First-principles data

NaBS4O14 (space group P21/c) by r2SCAN shifted to the HSE06 gap -> direct optical absorption onset E_onset at 1 μm⁻¹ 8.46 eV, calculated offset of the absorption onset above the band gap 0.59 eV, direct optical absorption onset E_onset at 10 μm⁻¹ 9.03 eV, absorption coefficient at 589 nm from direct transitions 0.00 per μm, ideal solar cell efficiency η (thickness L = 0.5 μm, direct absorption) 0.0 %
Li2CuHfO4 (space group I-4m2) by r2SCAN shifted to the HSE06 gap -> direct optical absorption onset E_onset at 1 μm⁻¹ 2.95 eV, calculated offset of the absorption onset above the band gap 0.04 eV, direct optical absorption onset E_onset at 10 μm⁻¹ 3.12 eV, absorption coefficient at 589 nm from direct transitions 0.00 per μm, ideal solar cell efficiency η (thickness L = 0.5 μm, direct absorption) 5.1 %
KAu(IO3)4 (space group C2) by r2SCAN shifted to the HSE06 gap -> direct optical absorption onset E_onset at 1 μm⁻¹ 3.78 eV, calculated offset of the absorption onset above the band gap 0.03 eV, direct optical absorption onset E_onset at 10 μm⁻¹ 3.93 eV, absorption coefficient at 589 nm from direct transitions 0.00 per μm, ideal solar cell efficiency η (thickness L = 0.5 μm, direct absorption) 0.3 %
Bi3TiNbO9 (space group P21) by r2SCAN shifted to the HSE06 gap with spin–orbit coupling -> direct optical absorption onset E_onset at 1 μm⁻¹ 3.96 eV, calculated offset of the absorption onset above the band gap 0.24 eV, direct optical absorption onset E_onset at 10 μm⁻¹ 4.46 eV, absorption coefficient at 589 nm from direct transitions 0.00 per μm, ideal solar cell efficiency η (thickness L = 0.5 μm, direct absorption) 0.1 %
AgGa(SeO4)2 (space group P-3) by r2SCAN shifted to the HSE06 gap -> direct optical absorption onset E_onset at 1 μm⁻¹ 5.04 eV, calculated offset of the absorption onset above the band gap 0.92 eV, direct optical absorption onset E_onset at 10 μm⁻¹ 5.91 eV, absorption coefficient at 589 nm from direct transitions 0.00 per μm, ideal solar cell efficiency η (thickness L = 0.5 μm, direct absorption) 0.0 %
CaTi(BO3)2 (space group R-3) by r2SCAN shifted to the HSE06 gap -> direct optical absorption onset E_onset at 1 μm⁻¹ 4.91 eV, calculated offset of the absorption onset above the band gap 0.01 eV, direct optical absorption onset E_onset at 10 μm⁻¹ 5.04 eV, absorption coefficient at 589 nm from direct transitions 0.00 per μm, ideal solar cell efficiency η (thickness L = 0.5 μm, direct absorption) 0.0 %
C17H18N4S (space group P-1) by r2SCAN+rVV10 shifted to the HSE06 gap -> direct optical absorption onset E_onset at 1 μm⁻¹ 3.27 eV, calculated offset of the absorption onset above the band gap 0.05 eV, direct optical absorption onset E_onset at 10 μm⁻¹ 3.34 eV, absorption coefficient at 589 nm from direct transitions 0.00 per μm, ideal solar cell efficiency η (thickness L = 0.5 μm, direct absorption) 2.4 %
AgCuCr2O4 (space group P-6m2) by r2SCAN+U shifted to the HSE06 gap -> direct optical absorption onset E_onset at 1 μm⁻¹ 2.94 eV, calculated offset of the absorption onset above the band gap 0.22 eV, direct optical absorption onset E_onset at 10 μm⁻¹ 3.67 eV, absorption coefficient at 589 nm from direct transitions 0.00 per μm, ideal solar cell efficiency η (thickness L = 0.5 μm, direct absorption) 3.9 %
CuZnF4 (space group C2/c) by r2SCAN shifted to the HSE06 gap -> direct optical absorption onset E_onset at 1 μm⁻¹ 5.42 eV, calculated offset of the absorption onset above the band gap 0.13 eV, direct optical absorption onset E_onset at 10 μm⁻¹ 5.85 eV, absorption coefficient at 589 nm from direct transitions 0.00 per μm, ideal solar cell efficiency η (thickness L = 0.5 μm, direct absorption) 0.0 %
SrFe(PO4)F2 (space group P21/c) by r2SCAN+U shifted to the HSE06 gap -> direct optical absorption onset E_onset at 1 μm⁻¹ 3.78 eV, calculated offset of the absorption onset above the band gap 0.16 eV, direct optical absorption onset E_onset at 10 μm⁻¹ 4.06 eV, absorption coefficient at 589 nm from direct transitions 0.00 per μm, ideal solar cell efficiency η (thickness L = 0.5 μm, direct absorption) 0.4 %
Ba5SnS6 (space group C2/m) by r2SCAN+rVV10 shifted to the HSE06 gap -> direct optical absorption onset E_onset at 1 μm⁻¹ 3.18 eV, calculated offset of the absorption onset above the band gap 0.62 eV, direct optical absorption onset E_onset at 10 μm⁻¹ 3.73 eV, absorption coefficient at 589 nm from direct transitions 0.00 per μm, ideal solar cell efficiency η (thickness L = 0.5 μm, direct absorption) 3.8 %
Cs3BaPb2Cl9 (space group P-3m1) by r2SCAN shifted to the HSE06 gap with spin–orbit coupling -> direct optical absorption onset E_onset at 1 μm⁻¹ 3.22 eV, calculated offset of the absorption onset above the band gap 0.05 eV, direct optical absorption onset E_onset at 10 μm⁻¹ 3.73 eV, absorption coefficient at 589 nm from direct transitions 0.00 per μm, ideal solar cell efficiency η (thickness L = 0.5 μm, direct absorption) 2.6 %
CsZnI3 (space group Cmc21) by r2SCAN+rVV10 shifted to the HSE06 gap -> direct optical absorption onset E_onset at 1 μm⁻¹ 4.14 eV, calculated offset of the absorption onset above the band gap 0.06 eV, direct optical absorption onset E_onset at 10 μm⁻¹ 4.49 eV, absorption coefficient at 589 nm from direct transitions 0.00 per μm, ideal solar cell efficiency η (thickness L = 0.5 μm, direct absorption) 0.0 %
YSeCl (space group Pmmn) by r2SCAN+rVV10 shifted to the HSE06 gap -> direct optical absorption onset E_onset at 1 μm⁻¹ 3.83 eV, calculated offset of the absorption onset above the band gap 0.66 eV, direct optical absorption onset E_onset at 10 μm⁻¹ 3.99 eV, absorption coefficient at 589 nm from direct transitions 0.00 per μm, ideal solar cell efficiency η (thickness L = 0.5 μm, direct absorption) 0.3 %
CaGe2F6 (space group C2/c) by r2SCAN shifted to the HSE06 gap -> direct optical absorption onset E_onset at 1 μm⁻¹ 5.59 eV, calculated offset of the absorption onset above the band gap 0.17 eV, direct optical absorption onset E_onset at 10 μm⁻¹ 5.65 eV, absorption coefficient at 589 nm from direct transitions 0.00 per μm, ideal solar cell efficiency η (thickness L = 0.5 μm, direct absorption) 0.0 %
Rb3Ba2US6 (space group C2/m) by r2SCAN+rVV10 shifted to the HSE06 gap -> direct optical absorption onset E_onset at 1 μm⁻¹ 3.33 eV, calculated offset of the absorption onset above the band gap 0.61 eV, direct optical absorption onset E_onset at 10 μm⁻¹ 3.72 eV, absorption coefficient at 589 nm from direct transitions 0.00 per μm, ideal solar cell efficiency η (thickness L = 0.5 μm, direct absorption) 2.2 %